formula  symmetry  system  method  result
Nb2TaP3  P-3m1  -  PET-OMAD-S (machine-learned potential)  shear modulus (Hill average) 50.37 GPa; Young's modulus (Hill average) 138.3 GPa; elastic constant C11 240.7 GPa; elastic constant C12 133.2 GPa; elastic constant C13 167.2 GPa; elastic constant C33 219.1 GPa
InYOSe  R3m  -  MACE-MPA-0 (machine-learned potential)  bulk modulus 51 GPa
Mg2GeSiN4  Pc  +1.5% uniaxial strain along [001]  DFT (PBE)  energy relative to the unstrained cell 1.746 meV/atom; uniaxial stress, positive in tension 3.376 GPa
RuBi2PbO6  Pmm2  -  r2SCAN meta-GGA  density 8.306 g/cm³; mean distance to the nearest neighbour 2.064 Å; lattice constant a 3.980 Å; lattice constant b 7.343 Å; lattice constant c 5.625 Å; mean distance from the Ru site to its first shell of neighbours 1.793 Å
LiNa5S6  Amm2  -  DFT (PBEsol)  longest distance from S to its first shell of neighbours 2.164 Å
ZnCd2Te3  Cm  -  PET-MAD-S 1.6 (machine-learned potential)  lowest optical phonon at the zone centre (negative if imaginary) 27.57 cm⁻¹
Cu5Al3  P2/m  -  SevenNet-0 (machine-learned potential)  shear modulus (Hill average) 33.64 GPa; Young's modulus (Hill average) 93.07 GPa; Poisson's ratio (Hill average) 0.383; longitudinal speed of sound in a polycrystal 5.247 km/s; transverse speed of sound in a polycrystal 2.282 km/s; elastic Debye temperature 327.9 K
GaSe  -  freestanding sheet  rSCAN  ionization energy 6.1 eV
In2AlP2As  P3m1  -  r2SCAN meta-GGA  lattice constant a 4.115 Å; lattice constant c 10.12 Å; density 4.403 g/cm³; mean distance to the nearest neighbour 2.478 Å; shortest distance from P to its first shell of neighbours 2.358 Å; longest distance from P to its first shell of neighbours 2.564 Å
InB3N4  P-43m  -  DFT (PBEsol)  Poisson's ratio (Hill average) 0.270; Vickers hardness (empirical estimate) 22.78 GPa; longitudinal speed of sound in a polycrystal 9.506 km/s; transverse speed of sound in a polycrystal 5.337 km/s; elastic Debye temperature 885.4 K
TiNbRu2  P4/mmm  -1.5% uniaxial strain along [110]  PET-OMat-S (machine-learned potential)  energy relative to the unstrained cell 2.129 meV/atom; uniaxial stress, positive in tension -2.949 GPa
Mg4STe3  P-4m2  -  PET-MAD-S 1.6 (machine-learned potential)  volume 31 Å³ per atom